First-principles data

Within HSE12, antifluorite K2Po is found to have a calculated E_gap of 2.5 eV.
Within r2SCAN meta-GGA, the (110) surface of Cu5P2 [Ibam] (10.2 Å film) is found to have an E_vac − EF of 4.9 eV.